Computed values

Formula  System  Method  Remark  Areal density of contacts from the film's Hf to the electrode's W [per nm²]  Shortest length of contacts from the film's Hf to the electrode's W [Å]  Mean length of contacts from the film's Hf to the electrode's W [Å]
a shorted capacitor of polar (Pca21) Hf0.5Zr0.5O2 (111) between Ru(0001) electrodes  6 cation planes thick, ordered alloy, hcp Ru strained to fit the film, abrupt single-domain model, polarization counted from cubic fluorite, with W in place of the metal of the electrode's first plane at its top interface, polarized away from the top interface, at the interface that the polarization points away from  r2SCAN+rVV10  not checked against measurements  17.7  3.03  3.43